Calculated properties

clean 2×1 reconstruction of Si(001), using a four-dimer slab cell, neutral S atom on Si's site, 1.18 nm² cell
functional: r²SCAN+rVV10
remark: includes a rearrangement of the surface
mean length of the S atom's bonds to the host (in the fourth atomic layer (between the dimer rows)): 2.34 Å
mean length of the S atom's bonds to the host (in the fourth atomic layer (under a dimer row)): 2.21 Å